crystal; space group; method; result
LiAuGe; P6_3/mmc, hexagonal; PBEsol; "volumetric mass density 9.40 g/cm3; energy relative to the most stable decomposition products -14 meV/atom; D(EF) 0.27 per eV per atom"
YAl2N3; Cmc2_1, orthorhombic; r²SCAN; "volumetric mass density 4.12 g/cm3; energy relative to the most stable decomposition products 99 meV/atom; cohesive energy Ec 5.92 eV/atom"